PBEsol on HSE06 geometries run on ZrSiO4 (I4_1/amd, tetragonal), Y_Zr–Va_O center, q = 0, S = 1/2, approximate Cs symmetry (remark: this charge is never the stable one) finished: net spin on all the O atoms = 0.34 electrons, net spin on all the Si atoms = 0.51 electrons, net spin on all the Y atoms = 0.07 electrons, net spin on all the Zr atoms = 0.08 electrons
ωB97M-V/SMD//B3LYP-D4 run on second transition state in the aqueous cleavage of the Si-H bond of SiH(SiH3)F-H (a cluster model of silicon) by F⁻, 3 further explicit waters, etchant at 1 mol/L, associative path; at this point: Si-H breaks and H transfer finished: Si-H Wiberg bond order (bond to the leaving group) = 0.18, intrinsic atomic orbital charge on the central Si = 1.25 e, intrinsic atomic orbital charge on the leaving H = -0.25 e
DFT-HSE06 run on β-Si3N4, P_Si–Ti_Si center, charge 0, spin 1/2, about C1 symmetry, nucleus: Si with 4 N at 1.73 to 1.74 Å, 4.59 Å from the atom with the most spin finished: net spin on the atom (in its Voronoi cell) = 0.003 electrons, net s spin on the atom (in its PAW sphere) = 0.001 electrons, net p spin on the atom (in its PAW sphere) = 0.002 electrons
PW6B95-D3(BJ)//ωB97X-D3(BJ) run on product complex of the gas-phase ligand exchange Rh(hfac)(CO)2 + SiH2I2 → RhI(CO)2 + SiH2IOC(CF3)(CHC(CF3)(O)), singlet; hfac: hexafluoroacetylacetonate (remark: not checked against measurements) finished: enthalpy at 298 K relative to the separated reactants = -51.2 kJ/mol
a mean-field microkinetic model on r2SCAN+rVV10//rev-vdW-DF2 (worse than guessing on published processes) run on thermal ALD of ZrSi2 onto the Si-terminated ZrSi2(021) substrate (c < a < b axis convention) from ZrF4, then SiH3N(CH3)2, doses: 10 Pa for 2 s then 100 Pa for 10 s, with 5 s purges (remark: this model missed its lab check; saturation is unsure, as dense layers rebuild the surface; no growth of ZrSi2, with solid Si3N4 favoured; that may be false, as this functional puts deposition too far uphill) finished: net Si growth per cycle (100 °C) = 0.00 atoms/nm², net Zr growth per cycle (100 °C) = 0.00 atoms/nm², net Si growth per cycle (200 °C) = 0.00 atoms/nm², net Zr growth per cycle (200 °C) = 0.00 atoms/nm²
r2SCAN+rVV10 run on GaN(10-10) with each topmost Ga capped by one NH2 and each topmost N by one H, etch step *NH + HBr(g) → Br (held as an anion, near the surface but with no covalent bond to it) + *NH-H (HBr splitting its H-Br bond), simulation box with 0.99 nm² in-plane area (remark: not checked against measurements) finished: reaction energy (from the separated reactants to the product) = 0.53 eV
DFT (LDA) run on Pb-alloyed SrTiO3 perovskite with 2 Pb on the Sr sublattice per 8 formula units, one quasi-random supercell, stress: none, space group: Pm, pseudocubic axes: a ≤ b ≤ c (remark: not checked against measurements; omits the quantum motion that keeps real SrTiO3 non-polar; includes local shifts around the defects) finished: mean polar displacement of Ti along a = 0.000 Å, mean polar displacement of Ti along b = 0.054 Å, mean polar displacement of Ti along c = 0.076 Å
optB88-vdW//rev-vdW-DF2 run on the reaction SiH2Cl2* → SiHCl2* + H* on Si-terminated Mo3Si(110) precovered with 17.0 O per nm², 1.35 nm² cell (remark: the same calculation in rev-vdW-DF2 missed its lab check on clean surfaces' barriers; the surface itself rearranges; the layer rearranges into a lower form than its reference; it may split as it lands; the layer has a lower arrangement that the search missed; the barrier may be too high, as the path starts above the reactants' lowest state; counts from the reactant's rearranged layer; the top may be too high, as its layer is in a higher form than the reactant's; the search may have missed a lower arrangement of the layer; may include a further rebuilding of the surface) finished: activation barrier from the adsorbed reactant = 6.45 eV
r2SCAN+rVV10 with PBEsol's Born charges and ε∞ run on BaZrO3 perovskite with 1 Zr on Ba sites and 1 barium vacancy per 8 f.u., most stable configuration found, relaxed to zero stress, Pmm2, apc ≤ bpc ≤ cpc, single-domain at 0 K, fixed strain (remark: this method missed its lab check; the cell is polar, so this may be a frozen ferroelectric's response) finished: mean static permittivity = 32.8, static permittivity along a = 29.6, static permittivity along b = 35.0, static permittivity along c = 33.9
RPBE on r2SCAN geometries run on Ti2AlN (P6_3/mmc, hexagonal), vacancy-mediated zinc diffusion, substituting for Al, as a complex with a vacant Al site (remark: the same calculation in r2SCAN missed its lab check) finished: activation energy of diffusion at a fixed vacancy concentration = 0.72 eV
r2SCAN+rVV10 run on α-cristobalite SiO2(101) surface with 4.9 single silanol groups per nm², band of the bend of CH bonded to two C and O (mixed with the umbrella of CH3 bonded to C; 3 modes per cell) at the reacting site after the step O-SiMe3* + [AlMe2(OiPr)]2 → O-Al2Me3(OiPr)2* + SiMe4 (earlier: SiMe3(NMe2) binds at O-H and loses NMe2 as HNMe2), computational cell 1.6 nm² in area (remark: not checked against measurements; the product may have lower forms) finished: infrared intensity (per cell, field normal to the surface) = 2.9 km/mol
LAK on r2SCAN geometries run on amorphous InZnO_x (In/Zn = 1/3), H atom (neighbours Zn at 1.62 Å (which has 3 O), Zn at 1.66 Å (3 O); nearest O at 2.45 and 2.49 Å) at an O vacancy with one H 3.0 Å away (charge -1; as H on metal; the missing O was bonded to 1 In and 3 Zn; the metals nearest to the vacant site are Zn at 1.4 Å, Zn at 1.5 Å, In at 2.1 Å, Zn at 2.5 Å and Zn at 3.2 Å) (remark: such values missed their lab check, which had only other elements; a learned potential made the glass; it may ionize in a larger cell; metals trap two of the electrons, and in HSE06 such forms are almost never as stable as charge +1; the sign means little, as η is near 1) finished: quadrupole coupling C_Q of ²H = 0.055 MHz, field-gradient asymmetry η = 0.97
r2SCAN+rVV10 run on slab of Si(111) in which every first-layer atom is bonded to one CH3, etch step (*Si)3Si(CH3) + HF(g) + H2O(g) → (*Si)2SiF(CH3) + *SiH + H2O(g) (HF breaking the Si-Si back bond, with H2O as the proton's relay), simulation box with 1.15 nm² in-plane area (remark: not checked against measurements; a better way to the gas may need less) finished: desorption energy of the gaseous product = 0.26 eV
DFT-r2SCAN run on Cu2Al3 (P-3m1), free-standing 2.99 nm thick (0001) film, 30 atomic layers, both faces Al-terminated and cut 0.95 Å above the next Cu layer, 300 K, current along [1-100] (remark: not checked against measurements; magnetic here, unlike the bulk, perhaps spuriously; another spin state competes) finished: ballistic conductance per width = 21.2 G₀/nm, ballistic conductance per cross-sectional area = 0.549 ×10¹⁵ S/m², ratio to the bulk's ballistic conductance per area = 0.984, ratio to the bulk's conductivity (at the same constant relaxation time) = 0.810, share of the ballistic conductance in the majority spin channel = 52 %
HSE06-D3(BJ)//r2SCAN+rVV10 run on five-coordinate site of α-AlF3(01-12), ligand transfer F* + AlCl(CH3)2 → Cl* + AlF(CH3)2, which hands Cl to a top Al atom (originally bonded to 5 F; already with 1 Cl in place of as many F), periodic surface cell, 1.92 nm² in area (remark: not checked against measurements; other bonds change too; the ligand ends on another atom) finished: reaction energy (from the most strongly bound state found to the separated products) = 2.74 eV
DFT-HSE06 run on ordered AlSb0.125As0.875 (F-43m, cubic), Te_As, ordered-alloy host, defect on the 24g position with 4 Al neighbours (mean distance 2.47 Å), pure elements as chemical-potential references, Δμ = 0 (remark: not checked against measurements) finished: formation energy with Fermi level in mid gap = 0.31 eV, most stable charge with Fermi level in mid gap = 1 e, formation energy with Fermi level at valence band top (charge +1) = -0.53 eV
vdW-DF2 run on Hf(NMe2)4 adsorbed on Pt(111), with a quarter layer of O in fcc hollows (2×2), associative (non-dissociative) adsorption at 0.94 nm⁻² (remark: not checked against measurements; partly dissociated, with a bond stretched by over 18%; at best metastable, as a reacted form is lower in r2SCAN+rVV10; a bond of the surface opens) finished: adsorption energy (negative if bound) = -2.12 eV
LAK ΔSCF on r2SCAN geometries run on amorphous phase of In-Ga-Zn-O with 1:3:2 cation stoichiometry, metal with a share of the trapped electrons at an O vacancy (charge 0) (remark: not checked against measurements; a learned potential made the glass; some sites include a lasting rearrangement of the glass) finished: core-level Ga 2p binding-energy shift (relative to its element's mean in the defect-free film, mean over 35 sites where that is Ga) = -0.33 eV, core-level Ga 2p binding-energy shift (relative to its element's mean in the defect-free film, lowest of 35 sites where that is Ga) = -0.82 eV, core-level Ga 2p binding-energy shift (relative to its element's mean in the defect-free film, highest of 35 sites where that is Ga) = 0.27 eV, scatter (1σ) of the core-level Ga 2p binding-energy shift (over 35 sites where that is Ga) = 0.27 eV, core-level Ga 2p binding-energy shift (relative to its element's mean in the defect-free film, mean over the 32 sites where it's bonded to 3 O) = -0.34 eV, core-level Ga 2p binding-energy shift (relative to its element's mean in the defect-free film, mean over the 3 sites where it's bonded to 4 O) = -0.23 eV
DFT-r2SCAN run on amorphous phase of In-Ga-Zn-O with 1:1:4 cation stoichiometry, O atom (bonded to 1 Ga and 2 Zn; 1.94 Å from the defect) at interstitial H (charge -1; as a hydroxyl; nearest metals Zn at 2.5 Å, Zn at 2.5 Å, Zn at 2.5 Å, Zn at 2.8 Å and Ga at 3.2 Å) (remark: not checked against measurements; a learned potential made the glass; it may ionize in a larger cell; metals trap two of the electrons, and in HSE06 such forms are almost never as stable as charge +1; without the cell's charged background, about 0.2 eV higher per unit of positive charge; with the core hole its sign may differ) finished: initial-state O 1s binding-energy shift (relative to its element's mean in the defect-free film) = 0.22 eV, initial-state O 1s binding-energy shift (relative to the same atom without the defect) = 0.19 eV
r2SCAN+rVV10 run on Hf0.25Zr0.75O2:Ge (Pca2₁, Ge on 3.12% of cation sites), zero stress, single Zr24Hf7GeO64 SQS, homogeneous polarization switching via Pbcm, O ions crossing the cation planes finished: volume per cation site (at the transition state) = 32.69 Å³, calculated band gap (at the transition state) = 4.15 eV
r2SCAN+rVV10 run on an As dangling bond (backed by one As, one Ga and one In) near the interface of Al2O3 on As-terminated In0.5Ga0.5As(001), 1.3 Å into the In0.5Ga0.5As from interface 1, the upper As-terminated (001) face of In0.5Ga0.5As against Al2O3, total charge 0, reaction: among the atoms of As• + HCl, a step that breaks Al-O and Cl-H and forms As-H, Al-Cl, O-Al, O-Al, Al-O and Al-Cl (remark: one path at one site in one model; a more direct path may be much lower; may include a change elsewhere in the stack; not checked against measurements) finished: reverse barrier = 2.11 eV
RPBE ΔSCF on r2SCAN+rVV10 geometries run on bare W(110), C atom (in CH3; bonded to 3 H, and to 3 W of the surface) of the adsorbed product of the step InMe3 → InMe2* + Me*, coverage 0.88 per nm² (remark: not checked against measurements; the product may have lower forms) finished: core-level C 1s binding-energy shift (relative to C bonded to 3 H and In in gaseous InMe3, after adding the adsorbate-free surface's work function) = -0.13 eV
HSE06 ΔSCF on r2SCAN geometries run on ZB InP, Be_In–Se_P center, charge 0, atom: In with 3 P at 2.54 to 2.55 Å and 1 Se at 2.71 Å, 2.7 Å from the defect (remark: such values missed their lab check, which had only other elements; one k-point can split like atoms by about 0.3 eV) finished: core-level In 3d binding-energy shift (relative to the perfect crystal) = 0.29 eV
TASK on r2SCAN geometries run on 2H-CdS (P6₃mc) doped with Cl at 6.25% of the S sites (1.2×10²¹ Cl per cm³), periodic doping, neutral charge state, lattice vectors held at pristine r2SCAN+rVV10 values, SOC off (remark: not checked against measurements) finished: dopant scattering potential for electrons (rms matrix element times cell volume, between states 0.47 Å⁻¹ apart and 0.85 eV from the band edge) = 80 eV Å³